With optB88-vdW, we obtain for an In atom occupying a Ge lattice site in Mn2PtGe [P4/mmm, no. 123] (1 out of 8) an electronic DOS in a window of about ±0.4 eV centered on the Fermi energy of 0.853 states/eV per atom, a spin polarisation near the Fermi level of -37.85 %, a net spin magnetization integrated over the cell of 50.24 μ_B and a largest single-site spin moment (m_max) of 3.097 μ_B.
With PBEsol, we obtain for an In atom occupying an Au lattice site in Sc2AuAl3 [R-3m, no. 166] (1 out of 8) an electronic DOS in a window of about ±0.4 eV centered on the Fermi energy of 0.704 states/eV per atom.
Calculations on a P atom occupying a N lattice site (site 3 of 5) in Ga7AlN5As3 [P1, no. 1] (1 out of 10) with PBEsol (remark: doubtful: it relaxed to a cell whose proportions differ from the given one's by over 8%) yield an electronic DOS in a window of about ±0.4 eV centered on the Fermi energy of 0.097 states/eV per atom.
With PBEsol, we obtain for a neutral missing La atom in Ca2La4As3N2 [I4/mmm, no. 139] (33-atom host supercell) an electronic DOS in a window of about ±0.4 eV centered on the Fermi energy of 0.139 states/eV per atom.
With PBEsol, we obtain for Mg2NiGa8 [Cmmm, no. 65] an electronic DOS in a window of about ±0.4 eV centered on the Fermi energy of 0.366 states/eV per atom.
With PBEsol, we obtain for FeRh2Sn [I4/mmm] an electronic DOS in a window of about ±0.4 eV centered on the Fermi energy of 0.832 states/eV per atom, a spin polarisation near the Fermi level of -59.84 % and a largest single-site spin moment (m_max) of 3.106 μ_B.
Calculations on a neutral Au-on-Ni antisite in Mg4NiAu2 [R-3m] (28-atom cell) with TASK yield an electronic DOS in a window of about ±0.4 eV centered on the Fermi energy of 0.297 states/eV per atom.
With HSE03, we obtain for an O atom occupying a C lattice site in Ti2AlC MAX phase (1 out of 8) an electronic DOS in a window of about ±0.4 eV centered on the Fermi energy of 0.321 states/eV per atom.
With MVS, we obtain for Ti2CrCN2 [Immm, no. 71] an electronic DOS in a window of about ±0.4 eV centered on the Fermi energy of 0.254 states/eV per atom, a spin polarisation near the Fermi level of -9.95 % and a largest single-site spin moment (m_max) of 2.585 μ_B.
Calculations on a neutral Ag-on-Al antisite (site 3 of 6) in NiAgCu2Al6 [Cm] (30-atom cell) with HSE03 yield an electronic DOS in a window of about ±0.4 eV centered on the Fermi energy of 0.195 states/eV per atom.
Calculations on Si7C3 [I-4m2] with mBEEF yield an electronic DOS in a window of about ±0.4 eV centered on the Fermi energy of 0.096 states/eV per atom.
Calculations on Fe15GaGe4 [P4/mmm, no. 123] with r²SCAN+rVV10 yield an electronic DOS in a window of about ±0.4 eV centered on the Fermi energy of 0.466 states/eV per atom, a spin polarisation near the Fermi level of -3.71 % and a largest single-site spin moment (m_max) of 2.741 μ_B.
Calculations on a Ni atom occupying a Cu lattice site (site 4 of 5) in CoCu7 [P2/m, no. 10] (1 out of 28) with r²SCAN+rVV10 yield an electronic DOS in a window of about ±0.4 eV centered on the Fermi energy of 0.429 states/eV per atom, a spin polarisation near the Fermi level of -32.55 %, a net spin magnetization integrated over the cell of 7.543 μ_B and a largest single-site spin moment (m_max) of 1.888 μ_B.
With PBEsol, we obtain for HfIrCuAl [F-43m] an electronic DOS in a window of about ±0.4 eV centered on the Fermi energy of 0.553 states/eV per atom.
With vdW-DF-C09, we obtain for CaTi2Ir2 [I4/mmm, no. 139] an electronic DOS in a window of about ±0.4 eV centered on the Fermi energy of 0.733 states/eV per atom.
With r²SCAN+D3(BJ), we obtain for Si8C7Ge [Pmm2, no. 25] an electronic DOS in a window of about ±0.4 eV centered on the Fermi energy of 0.062 states/eV per atom.